DFT results

Ge$_{5}$Si$_{7}$C$_{4}$ (Pm) (+1% uniaxial strain along [001]) was studied in r²SCAN, where its longest distance from Ge to its first shell of neighbours equals 2.399 Å and its mean transverse strain equals -0.236 %.